Calculated properties

Compound, Space group, System, Theory, Result
HfTaTi₂Si₄, No. 25, P = 6 GPa, GGA-PBE, d_max from Ti to its first coordination shell 2.868 Å; ΔV/V_0 -4.542 %
Ti₂HfCN₂, No. 71, P = 4 GPa, GGA-PBE, d_max from Ti to its first coordination shell 2.206 Å; ΔV/V_0 -1.502 %
TiGeSi, Fdd2, at 4.5 GPa, GGA-PBE, d_max from Ti to its first coordination shell 2.814 Å; ΔV/V_0 -3.303 %
HfTi₃Si₂Ge₂, No. 6, +1% [100] uniaxial strain, GGA-PBEsol, d_max from Ti to its first coordination shell 2.934 Å; average transverse strain -0.240 %
BTO (BaTiO₃), No. 38, -, DFT-LDA, d_max from Ti to its first coordination shell 2.084 Å
Ba2ZrTiO6, Pmm2, -2% biaxial strain in the (001) plane, GGA-PBEsol, d_max from Ti to its first coordination shell 2.019 Å; ε_⊥ (normal to the (001) plane) 1.968 %
Ca₂Ti₂MnO₈, No. 12, "(001) biaxial strain, ε = +1%", GGA-PBEsol, d_max from Ti to its first coordination shell 2.094 Å; ε_⊥ (normal to the (001) plane) -0.989 %
h-TiAl₂, -, +1.2% [100] uniaxial strain, GGA-PBE, d_max from Ti to its first coordination shell 3.030 Å; average transverse strain -0.285 %
ZrTiO4, Cmmm, +1% biaxial strain in the (001) plane, GGA-PBEsol, d_max from Ti to its first coordination shell 1.992 Å; ε_⊥ (normal to the (001) plane) -0.651 %
Nb2TiRe, P2/m, -1.2% biaxial strain in the (001) plane, GGA-PBEsol, d_max from Ti to its first coordination shell 3.216 Å; ε_⊥ (normal to the (001) plane) 1.361 %
TiTaC₂, No. 10, +1.5% [001] uniaxial strain, r²SCAN, d_max from Ti to its first coordination shell 2.231 Å; average transverse strain -0.319 %
α-PbO2-type titanium dioxide, -, -2% [010] uniaxial strain, GGA-PBE, d_max from Ti to its first coordination shell 2.100 Å; average transverse strain 0.589 %
Pb₂TiHfO₆, No. 25, "(001) biaxial strain, ε = -3%", DFT-LDA, d_max from Ti to its first coordination shell 1.973 Å; ε_⊥ (normal to the (001) plane) 5.422 %
Hf₃Ti₅N₈, No. 10, "(001) biaxial strain, ε = +2%", r²SCAN, d_max from Ti to its first coordination shell 2.249 Å; ε_⊥ (normal to the (001) plane) -1.376 %
ZrTi₃Si₄, No. 47, -1% [100] uniaxial strain, GGA-PBEsol, d_max from Ti to its first coordination shell 2.927 Å; average transverse strain 0.408 %
TiWSi₄, No. 38, -, GGA-PBE, d_max from Ti to its first coordination shell 2.709 Å
Hf₂ZrTi₂N₅, No. 44, -, r²SCAN, d_max from Ti to its first coordination shell 2.220 Å
NbTi₃O₈, No. 25, "(010) biaxial strain, ε = +2.4%", r²SCAN, d_max from Ti to its first coordination shell 2.041 Å; ε_⊥ (normal to the (010) plane) -2.549 %
titanium tetrabromide (TiBr₄), No. 15, "(001) biaxial strain, ε = +2.4%", r2SCAN+D3(BJ), d_max from Ti to its first coordination shell 2.738 Å; ε_⊥ (normal to the (001) plane) -0.734 %
Ti3MoSi3Ge, Pm, -2% biaxial strain in the (001) plane, GGA-PBEsol, d_max from Ti to its first coordination shell 2.965 Å; ε_⊥ (normal to the (001) plane) 2.166 %
Sr₂HfTiO₆, No. 25, -, r²SCAN, d_max from Ti to its first coordination shell 2.201 Å
Ti₇NiSi₈, No. 6, "(001) biaxial strain, ε = +1.2%", r²SCAN, d_max from Ti to its first coordination shell 2.798 Å; ε_⊥ (normal to the (001) plane) -1.135 %
TiSO₅, No. 62, P = 3 GPa, GGA-PBEsol, d_max from Ti to its first coordination shell 2.069 Å; ΔV/V_0 -2.825 %
TiSi₂O₆, No. 5, +1% [010] uniaxial strain, r²SCAN, d_max from Ti to its first coordination shell 1.810 Å; average transverse strain -0.019 %
TiGe2O6, C2, +1.5% biaxial strain in the (001) plane, GGA-PBEsol, d_max from Ti to its first coordination shell 1.809 Å; ε_⊥ (normal to the (001) plane) -0.482 %
Ba₂TiPbO₆, No. 38, "(100) biaxial strain, ε = +1.2%", GGA-PBEsol, d_max from Ti to its first coordination shell 1.912 Å; ε_⊥ (normal to the (100) plane) -0.826 %
TiTa₂NbC₄, No. 65, "(001) biaxial strain, ε = +1.6%", DFT-LDA, d_max from Ti to its first coordination shell 2.209 Å; ε_⊥ (normal to the (001) plane) -0.890 %
TiRu3Al6, Amm2, +2% biaxial strain in the (010) plane, r²SCAN, d_max from Ti to its first coordination shell 3.194 Å; ε_⊥ (normal to the (010) plane) -1.287 %
TiWO₅, No. 6, P = 7.5 GPa, r²SCAN, d_max from Ti to its first coordination shell 2.085 Å; ΔV/V_0 -4.377 %
ZrTiSe₄, No. 10, "(100) biaxial strain, ε = +0.75%", r2SCAN+D3(BJ), d_max from Ti to its first coordination shell 2.582 Å; ε_⊥ (normal to the (100) plane) -0.403 %
Hf₃Ti₂NbN₆, No. 38, +1.5% [100] uniaxial strain, GGA-PBEsol, d_max from Ti to its first coordination shell 2.241 Å; average transverse strain -0.230 %
HfTiSi2, Pmc21, +1% biaxial strain in the (001) plane, GGA-PBE, d_max from Ti to its first coordination shell 2.809 Å; ε_⊥ (normal to the (001) plane) -0.849 %